Simulation summary

rhombohedral SrAuO$_{2}$ [R$\bar{3}$m] / hybrid DFT (HSE06) / calculated band gap: 0.00 eV